First-principles data

amorphous TiO2 with 4.1 OH per 100 Å² of surface, reaction [C4H10O3P]H* + HfCl4 → [C4H10O3P]HfCl3* + HCl at a full inhibitor layer of butylphosphonic acid (bound by BuPO3H2 + OH* → PC4H10O3* + H2O; 3.4 per nm²), 1.46 nm² cell, gas at 10 Pa; transition-state theory on rev-vdW-DF2//r²SCAN+rVV10 (remark: not checked against measurements; an unconfirmed saddle; one patch of a glass that a learned potential made; with estimated vibrations); Arrhenius activation energy of the reaction from the adsorbed state (250 °C) 0.87 eV; log10 of the rate constant of the reaction from the adsorbed state in s⁻¹ (250 °C) 4.8; log10 of the reaction probability per collision (250 °C) -0.2